Simulation summary

formula  system  theory  remark  result
a-Si$_{3}$N$_{4}$ slab terminated by NH$_{2}$ (4.3 nm⁻²) and NH (4.3 nm⁻²)  reaction N-H* + Hf(NEtMe)4 → N-Hf(NEtMe)3* + HNEtMe (Hf(NEtMe)4 = tetrakis(ethylmethylamido)hafnium) at a full inhibitor layer of acetylacetone (enol) (bound by Hacac + NH2* → C5H7O2* + NH3; 3.4 per nm²), 1.16 nm² of surface per supercell  ωB97M-V//r²SCAN+rVV10  not checked against measurements; from a constrained structure, not a true saddle; its edge-sharing tetrahedra may be unusually reactive; one patch of a glass that a learned potential made; the slab has a lower form  saddle-point energy relative to the isolated reactants 6.61 eV; activation barrier relative to the adsorbed state 7.58 eV; transition-state energy difference between the inhibited and uninhibited surfaces (inhibited − uninhibited, each at its best site) 7.42 eV
bare W(110)  C atom (bonded to 3 H and O; one of 4 alike) of intact adsorbed Hf(OMe)4, coverage 0.88 per nm²  r²SCAN ΔSCF on r²SCAN+rVV10 geometries  not checked against measurements  core-level C 1s binding-energy shift (relative to C bonded to 3 H and O in gaseous Hf(OMe)4, after adding the adsorbate-free surface's work function) -0.99 eV; initial-state part of the C 1s shift (relative to C bonded to 3 H and O in gaseous Hf(OMe)4, after adding the adsorbate-free surface's work function) 1.37 eV; final-state (screening) part of the C 1s shift (relative to C bonded to 3 H and O in gaseous Hf(OMe)4, after adding the adsorbate-free surface's work function) -2.36 eV
single Ru adatom on suspended graphene with a 555-777 divacancy (3 pentagons, 3 heptagons)  adsorbed state, relaxed  r²SCAN+rVV10  this method missed its lab check  distance from the sheet's mid-plane 1.71 Å
Mo(110) (clean surface)  Cl atom (bonded to 3 Mo of the surface; one of 3 alike) of reacted SiCl4 (split into ClSi (on Mo) and 3 × Cl (on Mo)), 0.89 nm⁻² coverage  PBEsol ΔSCF on r²SCAN+rVV10 geometries  not checked against measurements; other products may be lower  Cl 2p3/2 XPS chemical shift referenced to Cl bonded to Si in the free SiCl$_{4}$ molecule after addition of the adsorbate-free surface's work function -2.59 eV
B at the Σ13 (31-40)[0001] symmetric tilt grain boundary in hcp Ru  one solute atom per 0.83 nm²  RPBE  only its sign in r2SCAN was checked against measurements; the host has moments that may be an artifact  change in Griffith work of interfacial separation per solute atom (Rice-Wang, negative if embrittling), solute at the energetically preferred site on either fracture surface 0.12 eV
SiOₓ (amorphous, x = 1.5, cell formula Si$_{44}$O$_{66}$)  reaction Si-O + H2O → Si-OH + H-O of one molecule with one Si-O bond, one Si–O–Si linkage of 141° picked for low TS energy, reacting bond 1.64 Å, with 3 O and 1 Si on the attacked Si and 2 Si on the leaving O  r²SCAN on r²SCAN+rVV10 geometries  not checked against measurements; the glass is a bond-switching model  E(pre-reaction complex) − E(empty glass) − E(free molecule) -0.26 eV
gaseous MgH(NH2)  name: amidohydridomagnesium  B2GP-PLYP-D3(BJ)//ωB97X-D3(BJ)  not checked against measurements  first vertical ionization energy 8.81 eV; adiabatic ionization energy 8.53 eV
(0001) facet of a graphite crystal  one impact of a neutral 56 eV Ar atom, normally incident, aimed 0.70 Å from one top-layer C atom and 0.72 Å from another, substrate temperature 0 K, depths relative to the highest substrate atom, negative above it  r²SCAN molecular dynamics  one trajectory, not a mean  instantaneous penetration depth of the projectile at 27.4 fs -0.08 Å; instantaneous penetration depth of the projectile at 38.1 fs 0.57 Å; instantaneous penetration depth of the projectile at 149.8 fs 1.44 Å; instantaneous penetration depth of the projectile at 326.8 fs 1.43 Å; instantaneous penetration depth of the projectile at 480.6 fs -0.99 Å; instantaneous penetration depth of the projectile at 693.3 fs -2.45 Å
amorphous indium gallium zinc oxide with an atomic ratio of In:Ga:Zn = 2:3:1  In atom (neighbours O at 2.07, 2.10, 2.11, 2.12 and 2.20 Å; nearest metal Ga at 3.11 Å; 5.01 Å from the defect) at an O vacancy (charge +1; the missing O was bonded to 3 In; nearest metals In at 1.7 Å, In at 2.2 Å, In at 2.3 Å, Ga at 3.1 Å and Zn at 3.4 Å)  HSE06 on r²SCAN geometries  not checked against measurements; a learned potential made the glass; this method's Ga and In couplings were 30 to 70% too small in two measured radicals; the isotropic part lacks core polarization; this form is never the stable one in HSE06  ¹¹⁵In hyperfine tensor average (A$_{xx}$ + A$_{yy}$ + A$_{zz}$)/3 129 MHz; smallest-magnitude principal value of the ¹¹⁵In hyperfine tensor 124 MHz; intermediate-magnitude principal value of the ¹¹⁵In hyperfine tensor 125 MHz; ¹¹⁵In A-tensor principal value (largest by absolute value) 137 MHz
isolated neutral Na–Sn atom pair  most stable electronic state found, E = 0 for the dissociated atoms  scalar-relativistic CCSD(T)  not checked against measurements  interatomic potential at 1.2 Å 40.27 eV; interatomic potential at 1.3 Å 26.74 eV; interatomic potential at 1.4 Å 18.17 eV; interatomic potential at 1.5 Å 12.57 eV; interatomic potential at 1.6 Å 8.757 eV; interatomic potential at 1.8 Å 4.108 eV
dissociative electron ionisation of isolated SeO$_{2}$Cl$_{2}$ to SeO$_{2}$Cl⁺ + Cl + 2e⁻ (cation rearranged)  -  PBE0-D3(BJ)//ωB97X-D3(BJ)  not checked against measurements  0 K thermochemical limit for the reaction 11.84 eV
surface decomposition of Ni(NO)* to Ni* + NO* on the mixed Ni/Si termination of NiSi(111)  -  r²SCAN+rVV10//rev-vdW-DF2  this method puts whole depositions too far uphill  surface reaction energy ΔE, each adsorbate in its own cell -0.89 eV